Simulation summary

| Compound | Space group | System | Method | Remark | Calculated direct band gap [eV] |
|---|---|---|---|---|---|
| lead niobium iridium oxide Pb2NbIrO6 | Fm-3m, #225 | keeping the Ba2NbIrO6 lattice | HLE17 | - | 1.508 |
| MgSn<sub>4</sub>S<sub>5</sub> | I4/m | - | DFT (PBEsol) | - | 0.398 |
| Ca<sub>3</sub>FeNb<sub>2</sub>O<sub>9</sub> | P-3m1 | pressure: 12 GPa | optB88-vdW | - | 1.042 |
| B4SbAsP2 | Pm | +4.5% shear strain between [010] and [001] | evGW0@r2SCAN | - | 1.306 |
| Ga<sub>7</sub>P<sub>2</sub>As<sub>3</sub>Sb<sub>2</sub> | Cm | - | r2SCAN+rVV10 | - | 0.571 |
| Cu<sub>2</sub>ZrSe<sub>2</sub>Te | Imm2 | - | rev-vdW-DF2 | - | 0.481 |
| scheelite-type zirconium orthogermanate | - | under +2.25% shear between [100] and [001] | DFT (PBEsol) | - | 3.996 |
| C<sub>14</sub>H<sub>4</sub>S<sub>12</sub> | P-1 | under uniaxial strain of +3% in the [010] direction | r2SCAN-L | doubtful: the cells may differ in a second way, such as a distortion that only some of them made, so their differences needn't come from the stated change | 1.261 |